DFT results

| Compound | Symmetry | Theory | Result | experiment |
|---|---|---|---|---|
| Mg3Au2 | P4/mbm | r²SCAN | crystallographic density D$_x$ 8.13 g cm⁻³; ΔE vs. competing phases 30 meV/atom; cohesive energy E$_c$ 2.92 eV atom⁻¹; N(E$_F$) 0.30 per eV per atom | - |
| LaAlSn$_2$ | Cmcm | r²SCAN | crystallographic density D$_x$ 6.41 g cm⁻³; ΔE vs. competing phases 81 meV/atom; cohesive energy E$_c$ 3.98 eV atom⁻¹; N(E$_F$) 0.54 per eV per atom | - |
| Rb$_2$Po$_2$O$_5$ | Imm2 | r²SCAN | crystallographic density D$_x$ 6.36 g cm⁻³; ΔE vs. competing phases 42 meV/atom; cohesive energy E$_c$ 3.52 eV atom⁻¹ | - |
| fluorite-type TiH$_2$ | - | r²SCAN | crystallographic density D$_x$ 3.88 g cm⁻³; ΔE vs. competing phases -60 meV/atom; cohesive energy E$_c$ 3.65 eV atom⁻¹; N(E$_F$) 0.48 per eV per atom | density 3.752 g/cm³ (fcc); TiH2 (phase not stated): cohesive energy 3.59 eV per atom |